Simulation summary

r²SCAN predicts that Ca9Pd (space group Cmcm) has a mean atomic volume of 39 Å³ per atom.

r²SCAN gives MnNi2Al3 (space group Cmmm) a mean atomic volume of 12 Å³ per atom.

r²SCAN+rVV10 gives LiCu3Bi8Te2 (space group R3m) a mean atomic volume of 29 Å³ per atom.

MS2 gives SrYAlTiO6 (space group Pc) a mean atomic volume of 11 Å³ per atom.

HSE06 gives RbSnGeSbTe (space group P4_2) a mean atomic volume of 36 Å³ per atom.

r²SCAN+rVV10 predicts that RbSi3As3 (space group Pmn2_1) has a mean atomic volume of 26 Å³ per atom.

r²SCAN+rVV10 predicts that ordered Mg0.75Cd0.25Po (space group P-3m1) has a mean atomic volume of 29 Å³ per atom.

r²SCAN+D4 predicts that AlVO4 (space group P3121) has a mean atomic volume of 15 Å³ per atom.